## CSi (No. 186), Si vacancy at the Si core of the Frank partial of vacancy type, 4H polytype, Burgers vector 1/4[0001], line along ⟨11-20⟩, fault plane (0001), lowest core structure found, one defect per 12.3 Å of line
DFT-r2SCAN results
remark: not checked against measurements; a neighbour fills the vacancy at the core or in the bulk
transition level above the bulk valence band (-2/-3, in the bulk): 2.33 eV

## Si (No. 227), interstitial Al at the Frank partial of vacancy type, Burgers vector 1/3⟨111⟩, line along ⟨110⟩, fault plane (111), core structure: 5/7 ring, with every atom fourfold, one defect per 15.4 Å of line
DFT-r2SCAN results
remark: not checked against measurements
transition level above the bulk valence band (+1/0, at the core): 0.25 eV
transition level above the bulk valence band (0/-1, at the core): 0.48 eV